gallium fluoride [R-3, rhombohedral]
functional: DD-r2SCANH with spin-orbit coupling
DD-r2SCANH minimum direct gap minus fundamental gap: 0.05 eV

Cr3AlC [Pm-3m]
functional: DFT-r2SCAN
formation enthalpy: -0.02 eV/atom

LiTiIrSn [F-43m], start: r²SCAN
functional: GW (G₀W₀@r2SCAN)
calculated VBM–CBM gap: 1.39 eV

sodium dihydrogen phosphide [I-4, tetragonal]
functional: DFT-HSE06
calculated minimum direct band gap: 3.45 eV

RbCuZrS3 [Cmcm]
functional: r2SCAN+rVV10
volume per atom: 22.2 Å³ per atom

sodium silver bismuth oxide Na3AgBi2O6 [C2, monoclinic]
functional: DFT-HSE06
formation enthalpy: -1.11 eV/atom

TmAuAl4Ge2 [R-3m]
functional: DFT-r2SCAN
formation enthalpy: -0.49 eV/atom

ZrPO4 [I41/amd, tetragonal]
functional: DFT-r2SCAN
formation enthalpy: -2.80 eV/atom

Zr2TlGe2Te2 [I4/mmm, tetragonal]
functional: DFT-r2SCAN
calculated VBM–CBM gap: 0.00 eV

magnesium zinc aluminum nitride MgZn2AlN3 [P2/m, monoclinic], (001) facet, against: water
functional: HSE06, with the vacuum from r2SCAN
HSE06 ionisation potential (IP): 4.06 eV
electron affinity χ calculated with HSE06: 2.28 eV

calcium ruthenium rhodium boride Ca2Ru3Rh3B4 [P6/mmm, hexagonal]
functional: DFT-PBEsol
volume per atom: 12.8 Å³ per atom

potassium strontium cobalt fluoride KSrCoF6 [P-1, triclinic]
functional: r2SCAN+U
maximum atomic magnetic moment μ_max: 3.14 μB
volume magnetization μ0M: 0.00 T
E(lowest non-FM order) − E(FM): -1 meV per magnetic atom

silane [P213, cubic]
functional: r2SCAN+D3
density: 0.76 g/cm³
energy above the convex hull of competing phases: 12 meV atom⁻¹

copper cobalt oxide Cu2CoO3 [Pmmn, orthorhombic]
functional: DFT-r2SCAN
density: 6.35 g/cm³

cesium rubidium sulfide CsRbS [P63/mmc, hexagonal]
functional: HSEsol
volume per atom: 34.5 Å³ per atom

K2NaP [P63/mmc]
functional: LAK
net magnetic moment μ: 0.00 μB/atom